Relaxed structures from a DFT study of B on C's site next to Cl on C's site in SiC (P63mc); 4H polytype

They can include metastable forms, forms that only their symmetry keeps from distorting, and reference structures, such as a clean host or a free molecule. Many lattices were held, and may come from another functional. Learned potentials proposed many of the starting structures, and made any amorphous part.

A supercell with the defect (1 B, 46 C, 1 Cl and 48 Si atoms, charge -2), relaxed in r2SCAN:
96
Lattice="9.2337 5.3311 0 -9.2337 5.3311 0 0 5.3311 10.0772" pbc="T T T"
Si 1.539 2.671 0.016
Si -6.111 5.318 0.01
Si -3.027 5.328 0.039
Si -0.048 5.333 0.037
Si 3.035 5.322 0.013
Si -4.639 7.969 0.003
Si -1.545 7.996 0.014
Si 1.565 7.974 0.004
Si 4.615 7.994 0.014
Si 5.881 5.168 0.101
Si 0.253 10.517 0.117
Si -1.537 3.322 0.24
C 1.532 2.663 1.9
C -6.152 5.33 1.895
C 3.048 5.325 1.895
B 6.154 5.324 1.931
C -3.112 5.362 1.92
C 0.032 5.358 1.916
C -4.652 7.978 1.881
C -1.521 7.967 1.894
C 1.557 8 1.883
C 4.607 8.024 1.896
C 0.049 10.644 1.925
C -1.528 2.662 1.953
Si -0.004 1.771 2.535
Si 4.578 4.421 2.54
Si -4.618 4.46 2.538
Si -1.536 4.473 2.466
Si 1.532 4.451 2.538
Si -6.163 7.096 2.528
Si -3.102 7.122 2.52
Si 0.029 7.108 2.524
Si 3.085 7.099 2.524
Si 6.152 7.132 2.542
Si -1.515 9.745 2.545
Si 1.578 9.757 2.545
C -1.538 4.417 4.371
C 1.53 4.438 4.418
C -6.165 7.1 4.42
C -3.114 7.139 4.382
C 0.039 7.13 4.387
C 3.084 7.1 4.418
C 6.152 7.12 4.443
C -4.642 9.763 4.442
C -1.517 9.756 4.432
C 1.553 9.768 4.429
C 4.622 9.773 4.416
C 0.003 12.428 4.425
Si 3.064 5.325 5.046
Si -3.021 5.367 5.026
Si -0.054 5.36 5.028
Si -1.536 7.938 5.044
Si -7.701 7.999 5.041
Si -4.628 7.995 5.035
Si 1.548 7.989 5.035
Si 4.621 8.003 5.042
Si 7.693 8.009 5.021
Si -3.075 10.656 5.021
Si 0 10.651 5.047
Si 3.09 10.659 5.044
Si -1.543 6.221 6.835
C 0.062 5.298 6.929
C -4.618 7.989 6.926
C 1.536 7.99 6.928
C 4.603 7.988 6.929
C -1.537 8.068 6.939
C 6.09 10.625 6.926
C -6.153 10.659 6.936
C -3.079 10.666 6.92
C 0.004 10.669 6.931
C 3.065 10.657 6.928
C -1.535 13.341 6.919
C 1.543 13.323 6.934
Si 6.139 8.878 7.543
Si 4.601 11.541 7.547
Si -1.542 11.56 7.548
Si 1.543 6.209 7.555
Si -6.153 8.883 7.558
Si -3.079 8.893 7.556
Si -0.001 8.895 7.562
Si 3.073 8.885 7.559
Si -4.613 11.547 7.555
Si 1.534 11.55 7.561
Si 0.009 14.22 7.553
Cl -1.513 6.224 9.432
C 6.138 8.844 9.431
C -3.139 8.891 9.429
C 0.064 8.901 9.431
C -1.538 11.594 9.428
C 4.574 11.554 9.435
C 1.569 6.221 9.463
C -6.151 8.884 9.453
C 3.068 8.883 9.454
C -4.605 11.547 9.451
C 1.524 11.556 9.455
C 0.013 14.194 9.46

A supercell with the defect (1 B, 46 C, 1 Cl and 48 Si atoms, charge -2), relaxed in HSE06:
96
Lattice="9.2337 5.3311 0 -9.2337 5.3311 0 0 5.3311 10.0772" pbc="T T T"
Si 1.539 2.672 0.016
Si -6.111 5.319 0.009
Si -3.028 5.328 0.038
Si -0.047 5.334 0.036
Si 3.035 5.322 0.012
Si -4.639 7.969 0.002
Si -1.545 7.996 0.014
Si 1.565 7.974 0.003
Si 4.614 7.994 0.014
Si 5.88 5.167 0.099
Si 0.252 10.517 0.117
Si -1.537 3.322 0.241
C 1.532 2.663 1.901
C -6.152 5.33 1.894
C 3.048 5.325 1.895
B 6.153 5.324 1.931
C -3.111 5.361 1.92
C 0.032 5.357 1.916
C -4.653 7.978 1.881
C -1.52 7.967 1.894
C 1.557 8 1.883
C 4.606 8.024 1.897
C 0.05 10.643 1.925
C -1.528 2.663 1.955
Si -0.004 1.771 2.535
Si 1.531 4.45 2.538
Si 4.577 4.419 2.542
Si -4.618 4.46 2.537
Si -1.536 4.473 2.469
Si -6.164 7.095 2.528
Si -3.102 7.122 2.52
Si 0.029 7.108 2.524
Si 3.085 7.099 2.524
Si 6.151 7.134 2.543
Si -1.514 9.744 2.545
Si 1.579 9.756 2.546
C -1.538 4.418 4.374
C 1.53 4.437 4.418
C -6.165 7.1 4.42
C -3.113 7.138 4.384
C 0.039 7.13 4.388
C 3.084 7.1 4.419
C 6.151 7.12 4.443
C -4.643 9.762 4.443
C -1.517 9.757 4.431
C 1.553 9.768 4.429
C 4.621 9.773 4.415
C 0.004 12.428 4.426
Si 3.063 5.324 5.046
Si -3.023 5.366 5.025
Si -0.052 5.36 5.027
Si -1.536 7.94 5.043
Si -7.701 7.999 5.04
Si -4.628 7.995 5.036
Si 1.548 7.989 5.035
Si 4.62 8.003 5.041
Si 7.694 8.009 5.02
Si -3.075 10.655 5.019
Si 0 10.651 5.047
Si 3.09 10.659 5.043
Si -1.543 6.222 6.835
C 0.062 5.298 6.929
C -4.618 7.989 6.926
C 1.537 7.99 6.928
C 4.603 7.988 6.929
C -1.537 8.069 6.938
C 6.089 10.625 6.926
C -6.153 10.659 6.937
C -3.08 10.667 6.919
C 0.005 10.669 6.931
C 3.065 10.657 6.928
C -1.535 13.341 6.919
C 1.543 13.323 6.934
Si 6.139 8.877 7.542
Si 4.601 11.541 7.546
Si -1.542 11.56 7.547
Si 1.543 6.21 7.556
Si -6.153 8.883 7.558
Si -3.08 8.894 7.556
Si 0 8.896 7.562
Si 3.073 8.885 7.559
Si -4.613 11.547 7.555
Si 1.534 11.551 7.562
Si 0.009 14.22 7.553
Cl -1.513 6.221 9.435
C 6.138 8.844 9.43
C -3.14 8.892 9.429
C 0.065 8.902 9.432
C -1.538 11.593 9.428
C 4.573 11.554 9.435
C 1.569 6.221 9.463
C -6.152 8.885 9.453
C 3.069 8.883 9.454
C -4.605 11.547 9.45
C 1.525 11.556 9.455
C 0.013 14.193 9.46

A supercell with the defect (1 B, 46 C, 1 Cl and 48 Si atoms, charge -2), relaxed in PBEsol:
96
Lattice="9.2337 5.3311 0 -9.2337 5.3311 0 0 5.3311 10.0772" pbc="T T T"
Si 1.543 2.675 0.018
Si -6.121 5.318 0.011
Si -3.058 5.346 0.026
Si -0.017 5.349 0.025
Si 3.045 5.323 0.015
Si -4.64 7.98 0.004
Si -1.546 7.993 0.016
Si 1.565 7.987 0.005
Si 4.61 7.996 0.016
Si 5.853 5.15 0.111
Si 0.285 10.501 0.131
Si -1.535 3.238 0.208
C -1.53 2.678 1.949
C 1.532 2.662 1.902
C -6.15 5.333 1.894
C 0.019 5.349 1.905
C 3.047 5.326 1.895
B 6.159 5.331 1.937
C -3.099 5.353 1.909
C -4.65 7.977 1.882
C -1.521 7.967 1.897
C 1.553 7.996 1.884
C 4.604 8.024 1.897
C 0.044 10.649 1.932
Si -0.005 1.77 2.536
Si 1.532 4.448 2.532
Si 4.579 4.422 2.536
Si -4.618 4.46 2.531
Si -1.537 4.476 2.497
Si -6.161 7.095 2.53
Si -3.099 7.12 2.518
Si 0.027 7.105 2.525
Si 3.081 7.097 2.524
Si 6.148 7.137 2.545
Si -1.511 9.749 2.544
Si 1.578 9.758 2.538
C -1.537 4.423 4.388
C 1.532 4.435 4.414
C -6.164 7.099 4.421
C -3.108 7.132 4.388
C 0.032 7.124 4.395
C 3.082 7.099 4.417
C 6.152 7.121 4.443
C -4.641 9.76 4.44
C -1.516 9.757 4.433
C 1.553 9.765 4.426
C 4.621 9.77 4.412
C 0.002 12.43 4.424
Si 3.066 5.325 5.045
Si -3.041 5.359 5.026
Si -0.034 5.352 5.029
Si -7.7 7.996 5.041
Si -4.627 7.994 5.036
Si -1.537 7.952 5.04
Si 1.547 7.989 5.035
Si 4.618 7.999 5.042
Si 7.694 8.004 5.027
Si -3.077 10.656 5.017
Si 0.004 10.652 5.045
Si 3.088 10.659 5.042
C 0.06 5.297 6.927
Si -1.544 6.22 6.87
C -4.616 7.991 6.927
C 1.535 7.992 6.928
C 4.601 7.99 6.927
C -1.536 8.066 6.937
C 6.091 10.624 6.924
C -6.155 10.66 6.934
C -3.081 10.667 6.917
C 0.006 10.671 6.931
C 3.067 10.658 6.925
C -1.535 13.337 6.922
C 1.544 13.325 6.932
Si 6.138 8.874 7.543
Si -4.616 11.549 7.548
Si 4.6 11.542 7.546
Si -1.542 11.554 7.549
Si 1.544 6.212 7.555
Si -6.154 8.886 7.557
Si -3.081 8.899 7.554
Si 0.001 8.901 7.56
Si 3.073 8.889 7.56
Si 1.537 11.552 7.556
Si 0.008 14.218 7.554
Cl -1.515 6.245 9.432
C 6.143 8.837 9.426
C -6.149 8.888 9.45
C -3.134 8.903 9.438
C 0.06 8.913 9.439
C -4.614 11.554 9.447
C -1.538 11.576 9.439
C 4.572 11.564 9.431
C 1.571 6.233 9.458
C 3.067 8.888 9.452
C 1.531 11.563 9.452
C 0.005 14.188 9.455

A supercell with the defect (1 B, 46 C, 1 Cl and 48 Si atoms, charge -2), relaxed in RPBE:
96
Lattice="9.2337 5.3311 0 -9.2337 5.3311 0 0 5.3311 10.0772" pbc="T T T"
Si 1.543 2.673 0.018
Si -6.118 5.318 0.01
Si -3.048 5.339 0.029
Si -0.026 5.343 0.028
Si 3.043 5.323 0.015
Si -4.639 7.977 0.003
Si -1.546 7.994 0.015
Si 1.565 7.983 0.004
Si 4.61 7.995 0.016
Si 5.861 5.155 0.11
Si 0.275 10.506 0.126
Si -1.536 3.274 0.221
C 1.532 2.662 1.902
C -6.151 5.332 1.894
C 3.048 5.326 1.896
B 6.158 5.328 1.937
C -3.104 5.356 1.913
C 0.024 5.352 1.909
C -4.651 7.977 1.882
C -1.521 7.967 1.896
C 1.554 7.997 1.883
C 4.605 8.024 1.897
C 0.044 10.647 1.93
C -1.53 2.669 1.951
Si -0.005 1.769 2.536
Si 1.532 4.449 2.535
Si 4.58 4.422 2.537
Si -4.618 4.46 2.534
Si -1.537 4.474 2.485
Si -6.162 7.095 2.53
Si -3.101 7.121 2.518
Si 0.028 7.106 2.525
Si 3.082 7.097 2.525
Si 6.149 7.134 2.545
Si -1.513 9.747 2.545
Si 1.578 9.757 2.539
C -1.538 4.42 4.381
C 1.53 4.437 4.417
C -6.165 7.099 4.421
C -3.111 7.135 4.385
C 0.035 7.127 4.392
C 3.083 7.1 4.418
C 6.152 7.12 4.443
C -4.642 9.761 4.44
C -1.517 9.756 4.433
C 1.553 9.767 4.426
C 4.622 9.772 4.414
C 0.002 12.429 4.425
Si 3.065 5.325 5.045
Si -3.033 5.362 5.026
Si -0.042 5.355 5.029
Si -1.536 7.946 5.042
Si -7.701 7.997 5.041
Si -4.628 7.995 5.036
Si 1.548 7.989 5.035
Si 4.619 8.001 5.042
Si 7.694 8.006 5.024
Si -3.076 10.655 5.017
Si 0.003 10.651 5.046
Si 3.089 10.659 5.042
C 0.062 5.297 6.931
Si -1.543 6.221 6.856
C -4.616 7.99 6.926
C 1.536 7.991 6.928
C 4.602 7.989 6.928
C -1.537 8.068 6.94
C 6.09 10.624 6.927
C -6.154 10.66 6.935
C -3.08 10.667 6.917
C 0.006 10.67 6.931
C 3.066 10.658 6.926
C -1.535 13.338 6.92
C 1.544 13.324 6.933
Si 6.138 8.874 7.543
Si 4.6 11.542 7.547
Si -1.542 11.556 7.548
Si 1.545 6.212 7.555
Si -6.154 8.885 7.557
Si -3.081 8.898 7.554
Si 0.001 8.9 7.56
Si 3.073 8.887 7.56
Si -4.615 11.548 7.551
Si 1.536 11.552 7.558
Si 0.009 14.218 7.554
Cl -1.515 6.24 9.43
C 6.143 8.839 9.427
C -3.138 8.898 9.433
C 0.063 8.907 9.435
C -4.61 11.551 9.448
C -1.538 11.582 9.434
C 4.573 11.562 9.433
C 1.571 6.23 9.459
C -6.15 8.887 9.45
C 3.068 8.886 9.452
C 1.529 11.56 9.454
C 0.007 14.188 9.456
